Calculated properties

Calculations on the gas-phase abstraction Rh(EtCp)(chd) + CH3 → Rh(cyclo[CH2CHCHCHCHCH])(EtCp) + CH4 (chd: 1,3-cyclohexadiene) with ωB97M-V//ωB97X-D3(BJ) (remark: this method missed its lab check on transition metals' reaction enthalpies) yield a reaction enthalpy at 298 K of -101.7 kJ/mol, a Gibbs energy of reaction at 100 °C and 1 bar of -102.5 kJ/mol, a Gibbs energy of reaction at 200 °C and 1 bar of -102.5 kJ/mol, a Gibbs energy of reaction at 300 °C and 1 bar of -102.3 kJ/mol and a Gibbs energy of reaction at 400 °C and 1 bar of -102.0 kJ/mol.

With CCSD(T)//ωB97X-D3(BJ), we obtain for the gas-phase ligand exchange RhHCl2 + SiH4 → RhH2Cl + SiH3Cl (remark: not checked against measurements; a large T1 diagnostic) a reaction enthalpy at 298 K of -63.7 kJ/mol.

Calculations on the gas-phase reaction Rh(hfac)(CO) + SiH2Cl2 → Rh(SiH2Cl)(hfac)Cl(CO) (hfac: hexafluoroacetylacetonate) with PBE0-D3(BJ)//ωB97X-D3(BJ) (remark: the same calculation in ωB97M-V missed its lab check on transition metals' reaction enthalpies) yield a reaction enthalpy at 298 K of -113.2 kJ/mol.

Calculations on the gas-phase oxidative addition Pt(CH3)2(cod) + GeH4 → PtH(GeH3)(CH3)2(cod) (cod: 1,5-cyclooctadiene) with PW6B95-D3(BJ)//ωB97X-D3(BJ) (remark: the same calculation in ωB97M-V missed its lab check on transition metals' reaction enthalpies; the path may end in a higher isomer of the product) yield a reaction enthalpy at 298 K of 21.4 kJ/mol.

Calculations on the gas-phase reaction of Rh(CH2CHCH2)(CO) with CH3OH giving the oxidative-addition product RhH(CH2CHCH2)(CH3O)(CO) with PBE0-D3(BJ)//ωB97X-D3(BJ) (remark: the same calculation in ωB97M-V missed its lab check on transition metals' reaction enthalpies) yield a reaction enthalpy at 298 K of 11.8 kJ/mol.

Calculations on the gas-phase reaction of Rh(CH2CHCH2)(CO)2 with H2S giving the oxidative-addition product RhH(CH2CHCH2)(SH)(CO)2 with ωB97M-V//ωB97X-D3(BJ) (remark: this method missed its lab check on transition metals' reaction enthalpies; a species has a lower, rearranged form; the path may end in a higher isomer of the product) yield a reaction enthalpy at 298 K of 11.4 kJ/mol, a Gibbs energy of reaction at 100 °C and 1 bar of 69.1 kJ/mol, a Gibbs energy of reaction at 200 °C and 1 bar of 84.5 kJ/mol, a Gibbs energy of reaction at 300 °C and 1 bar of 99.9 kJ/mol and a Gibbs energy of reaction at 400 °C and 1 bar of 115.0 kJ/mol.

With ωB97M-V//ωB97X-D3(BJ), we obtain for the gas-phase ligand exchange SiH(CH3)3 + SiH3N(CH3)2 → SiH(CH3)2(N(CH3)2) + SiH3CH3 (remark: not checked against measurements) a reaction enthalpy at 298 K of -6.4 kJ/mol, a Gibbs energy of reaction at 100 °C and 1 bar of -5.6 kJ/mol, a Gibbs energy of reaction at 200 °C and 1 bar of -5.0 kJ/mol, a Gibbs energy of reaction at 300 °C and 1 bar of -4.3 kJ/mol and a Gibbs energy of reaction at 400 °C and 1 bar of -3.5 kJ/mol.

With ωB97M-V//ωB97X-D3(BJ), we obtain for Ta(CH3)3ClI + HI → Ta(CH3)3I2 + HCl (gas-phase protonolysis) (remark: this method missed its lab check on transition metals' reaction enthalpies) a reaction enthalpy at 298 K of 24.7 kJ/mol, a Gibbs energy of reaction at 100 °C and 1 bar of 29.2 kJ/mol, a Gibbs energy of reaction at 200 °C and 1 bar of 30.4 kJ/mol, a Gibbs energy of reaction at 300 °C and 1 bar of 31.7 kJ/mol and a Gibbs energy of reaction at 400 °C and 1 bar of 32.9 kJ/mol.

Calculations on TaCl3I2 + HI → TaCl2I3 + HCl (gas-phase protonolysis) with PW6B95-D3(BJ)//ωB97X-D3(BJ) (remark: the same calculation in ωB97M-V missed its lab check on transition metals' reaction enthalpies) yield a reaction enthalpy at 298 K of 8.5 kJ/mol.

Calculations on the gas-phase ligand exchange RuCl4 + SiH(CH3)3 → RuHCl3 + SiCl(CH3)3 with ωB97M-V//ωB97X-D3(BJ) (remark: not checked against measurements; a ground state's spin is unsure) yield a reaction enthalpy at 298 K of -102.5 kJ/mol, a Gibbs energy of reaction at 100 °C and 1 bar of -106.0 kJ/mol, a Gibbs energy of reaction at 200 °C and 1 bar of -107.4 kJ/mol, a Gibbs energy of reaction at 300 °C and 1 bar of -109.0 kJ/mol and a Gibbs energy of reaction at 400 °C and 1 bar of -110.6 kJ/mol.

With ωB97M-V//ωB97X-D3(BJ), we obtain for vapor-phase HF addition to RuOF4 producing Ru(OH)F5 (remark: not checked against measurements; spin-contaminated) a reaction enthalpy at 298 K of 82.2 kJ/mol, a Gibbs energy of reaction at 100 °C and 1 bar of 121.9 kJ/mol, a Gibbs energy of reaction at 200 °C and 1 bar of 132.4 kJ/mol, a Gibbs energy of reaction at 300 °C and 1 bar of 142.7 kJ/mol and a Gibbs energy of reaction at 400 °C and 1 bar of 152.8 kJ/mol.

With PW6B95-D3(BJ)//ωB97X-D3(BJ), we obtain for the gas-phase oxidative addition Pt(CH3)2(CO) + CH3OH → PtH(CH3O)(CH3)2(CO) (remark: the same calculation in ωB97M-V missed its lab check on transition metals' reaction enthalpies; a species has a lower, rearranged form; the path may end in a higher isomer of the product) a reaction enthalpy at 298 K of 55.9 kJ/mol.

With PBE0-D3(BJ)//ωB97X-D3(BJ) (ωB97X-V for some structures), we obtain for the gas-phase oxidative addition Ru(PhEt) + HBr → RuH(PhEt)Br (PhEt: ethylbenzene) (remark: the same calculation in ωB97M-V missed its lab check on transition metals' reaction enthalpies) a reaction enthalpy at 298 K of -254.6 kJ/mol.

Calculations on Ti(CH3)Cl3 + H2O2 → Ti(OOH)Cl3 + CH4 (gas-phase protonolysis) with CCSD(T)//ωB97X-D3(BJ) (remark: the same calculation in ωB97M-V missed its lab check on transition metals' reaction enthalpies) yield a reaction enthalpy at 298 K of -168.6 kJ/mol.

With PBE0-D3(BJ)//ωB97X-D3(BJ), we obtain for the gas-phase reaction of Ir(CH2CHCH2)(CO)2 with CH3CH2I giving the oxidative-addition product Ir(CH2CHCH2)(C2H5)I(CO)2 (remark: the same calculation in ωB97M-V missed its lab check on transition metals' reaction enthalpies; the path may end in a higher isomer of the product) a reaction enthalpy at 298 K of -83.6 kJ/mol.

With PBE0-D3(BJ)//ωB97X-D3(BJ), we obtain for the gas-phase protolysis SiH2FI + HF → SiH2F2 + HI a reaction enthalpy at 298 K of -59.7 kJ/mol.

Calculations on the protonolysis reaction RhF6 + CH3C(O)OH → Rh(CH3C(O)O)F5 + HF in the gas phase with PBE0-D3(BJ)//ωB97X-D3(BJ) (remark: the same calculation in ωB97M-V missed its lab check on transition metals' reaction enthalpies) yield a reaction enthalpy at 298 K of -80.0 kJ/mol.

Calculations on Hf(CH3O)3F + HF → Hf(CH3O)2F2 + CH3OH (gas-phase protonolysis) with PW6B95-D3(BJ)//ωB97X-D3(BJ) (remark: the same calculation in ωB97M-V missed its lab check on transition metals' reaction enthalpies) yield a reaction enthalpy at 298 K of -42.3 kJ/mol.

Calculations on MoO2F2 + H2O2 → MoO2(OOH)F + HF (gas-phase protonolysis) with r²SCAN-D4//ωB97X-D3(BJ) (remark: the same calculation in ωB97M-V missed its lab check on transition metals' reaction enthalpies) yield a reaction enthalpy at 298 K of 6.3 kJ/mol.

Calculations on the gas-phase protolysis Ta(CH3)3Cl2 + CH3C(O)OH → Ta(CH3C(O)O)(CH3)2Cl2 + CH4 with CCSD(T)//ωB97X-D3(BJ) (remark: the same calculation in ωB97M-V missed its lab check on transition metals' reaction enthalpies) yield a reaction enthalpy at 298 K of -161.2 kJ/mol.

With PW6B95-D3(BJ)//ωB97X-D3(BJ), we obtain for the protonolysis reaction Ti(CH3)Cl3 + HN(CH3)2 → Ti(N(CH3)2)Cl3 + CH4 in the gas phase (remark: the same calculation in ωB97M-V missed its lab check on transition metals' reaction enthalpies) a reaction enthalpy at 298 K of -131.7 kJ/mol.

Calculations on the gas-phase abstraction MoHCp(CO)3 + Cl → MoCp(CO)3 + HCl with ωB97M-V//ωB97X-D3(BJ) (remark: this method missed its lab check on transition metals' reaction enthalpies) yield a reaction enthalpy at 298 K of -147.2 kJ/mol, a Gibbs energy of reaction at 100 °C and 1 bar of -160.7 kJ/mol, a Gibbs energy of reaction at 200 °C and 1 bar of -164.1 kJ/mol, a Gibbs energy of reaction at 300 °C and 1 bar of -167.3 kJ/mol and a Gibbs energy of reaction at 400 °C and 1 bar of -170.3 kJ/mol.

With PBE0-D3(BJ)//ωB97X-D3(BJ), we obtain for PtCl2(CO)2 + CH3SH → Pt(CH3S)Cl(CO)2 + HCl (gas-phase protonolysis) (remark: the same calculation in ωB97M-V missed its lab check on transition metals' reaction enthalpies) a reaction enthalpy at 298 K of -6.4 kJ/mol.

With PBE0-D3(BJ)//ωB97X-D3(BJ), we obtain for the gas-phase ligand exchange Sc(N(CH3)2)3 + BH3 → ScH(N(CH3)2)2 + BH2N(CH3)2 (remark: not checked against measurements) a reaction enthalpy at 298 K of -71.4 kJ/mol.

Calculations on the gas-phase insertion SiH(N(CH3)2)3 + SiF2 → CH3N(CH3)Si(N(CH3)2)(SiHF2)N(CH3)CH3 with ωB97M-V//ωB97X-D3(BJ) yield a reaction enthalpy at 298 K of -104.6 kJ/mol, a Gibbs energy of reaction at 100 °C and 1 bar of -43.7 kJ/mol, a Gibbs energy of reaction at 200 °C and 1 bar of -26.6 kJ/mol, a Gibbs energy of reaction at 300 °C and 1 bar of -9.5 kJ/mol and a Gibbs energy of reaction at 400 °C and 1 bar of 7.5 kJ/mol.

Calculations on the gas-phase oxidative addition IrCl3 + HI → IrHCl3I with PW6B95-D3(BJ)//ωB97X-D3(BJ) (remark: the same calculation in ωB97M-V missed its lab check on transition metals' reaction enthalpies; strong spin-orbit coupling is left out) yield a reaction enthalpy at 298 K of -71.3 kJ/mol.

Calculations on the gas-phase protolysis TaH3I2 + H2 → TaH4I + HI with r²SCAN-D4//ωB97X-D3(BJ) (remark: the same calculation in ωB97M-V missed its lab check on transition metals' reaction enthalpies) yield a reaction enthalpy at 298 K of 188.2 kJ/mol.

With r²SCAN-D4//ωB97X-D3(BJ), we obtain for the protolysis of Rh(EtCp)(CO)2 with N2H4 in the gas phase, yielding Rh(NH2NH)(CO)2 + EtCpH (EtCpH: 1-ethylcyclopentadiene) (remark: the same calculation in ωB97M-V missed its lab check on transition metals' reaction enthalpies) a reaction enthalpy at 298 K of 79.5 kJ/mol.

Calculations on the gas-phase oxidative addition Ru(CO)4 + HBr → RuHBr(CO)4 with CCSD(T)//ωB97X-D3(BJ) (remark: the same calculation in ωB97M-V missed its lab check on transition metals' reaction enthalpies) yield a reaction enthalpy at 298 K of -162.3 kJ/mol.

With ωB97M-V//ωB97X-D3(BJ), we obtain for BHBr2 + H2 → BH2Br + HBr (gas-phase protonolysis) a reaction enthalpy at 298 K of 63.6 kJ/mol, a Gibbs energy of reaction at 100 °C and 1 bar of 55.2 kJ/mol, a Gibbs energy of reaction at 200 °C and 1 bar of 53.2 kJ/mol, a Gibbs energy of reaction at 300 °C and 1 bar of 51.5 kJ/mol and a Gibbs energy of reaction at 400 °C and 1 bar of 49.9 kJ/mol.

Calculations on the bimolecular gas-phase exchange SiBr4 + SiCl4 → SiBr3Cl + SiBrCl3 with CCSD(T)//ωB97X-D3(BJ) (remark: not checked against measurements) yield a reaction enthalpy at 298 K of 1.4 kJ/mol.

With PW6B95-D3(BJ)//ωB97X-D3(BJ), we obtain for SnCl2F2 + HF → SnClF3 + HCl (gas-phase protonolysis) a reaction enthalpy at 298 K of 35.9 kJ/mol.